DFT results

Crystal, Symmetry, Theory, Remark, Bulk modulus [GPa], lab value
NaLi3Nb4N8, #166, MACE-MPA-0 (machine-learned potential), -, 132, -
In3GaPSb3, Pmm2, PET-OMAD-S (machine-learned potential), -, 48, -
ZnCdGeSiO6, R3, DFT (PBEsol), -, 168, -
HfTi2Si3O12, P1, MACE-MPA-0 (machine-learned potential), -, 24, -
TaNbN2, #150, MACE-MPA-0 (machine-learned potential), -, 355, -
Ti2SiGe, C2/m, PET-MAD-S 1.6 (machine-learned potential), -, 124, -
HgZnSe2, P63mc, DFT (PBE), -, 48, -
NbW2CrP2, #99, DFT (PBE), -, 185, -
Ba4SrAl9, #160, PET-MAD-S 1.6 (machine-learned potential), -, 39, -
BaSrZrSnO6, #82, rigid-ion Morse (force field), doubtful, 158, -
Sc8InGaAl2N12, #2, MACE-MPA-0+D3(BJ) (machine-learned potential), -, 218, -
Ta2AsP, Imm2, SevenNet-l3i5 (machine-learned potential), -, 185, -
Bi3Ni3S8, #166, PET-OMat-S (machine-learned potential), -, 65, -
Ga4Al2SbPAs4, #5, GFN1-xTB (tight binding), -, 61, -
In2AlGaP2As2, #42, DFT (r2SCAN), -, 72, -
AsI3, #148, PBE+D3(BJ), -, 14, -
GeSi2C2Sn, #44, PET-OMat-S (machine-learned potential), -, 92, -
YScInN3, Imm2, MACE-MPA-0+D3(BJ) (machine-learned potential), -, 184, -
In6Ga6AsP2Sb9, #1, PET-MAD-S 1.6+D3(BJ) (machine-learned potential), -, 51, -
KNaSe, F-43m, DFT (LDA), -, 24, -
Hf2TiNiSi4, Pm, PET-OMat-S (machine-learned potential), -, 113, -
Zr3Cu2Pd2Si2, #38, SevenNet-l3i5 (machine-learned potential), -, 142, -
CsRb3H4, Pm-3m, SevenNet-0+D3(BJ) (machine-learned potential), -, 15, -
HfVO4, #7, DFT (PBE), -, 197, -
Sn3PbSe4, #221, DFT (LDA), -, 62, -
Ba2Se3S, #1, PET-MAD-S 1.6 (machine-learned potential), -, 33, -
CdSnO3, #155, DFT (PBEsol), -, 153, CdSnO3 (phase not stated): bulk modulus = 185 GPa
Hf2ZrS3, #155, MACE-MPA-0 (machine-learned potential), -, 169, -
Zr8C7N, Fm-3m, PET-OMAD-S (machine-learned potential), -, 221, -
Ag3Cu2AuIn2, #25, PET-OMat-S (machine-learned potential), -, 74, -
Al2GaBNP3, #38, MACE-MPA-0 (machine-learned potential), -, 82, -
TaNbAsP, #44, DFT (LDA), -, 206, -